1. unsupported (001) nanosheet comprising 6 cationic layers of m-ZrO2 (P21/c), 2×1 cell, bare, doped with 1 Hf for Zr per 54 Å² cell, dopants in the second cation layer: one-shot HSE06 on r2SCAN+rVV10 orbitals and geometries (remark: the same calculation in r2SCAN+rVV10 missed its lab check) segregation energy from the film's middle (negative if favorable) -0.023 eV per Hf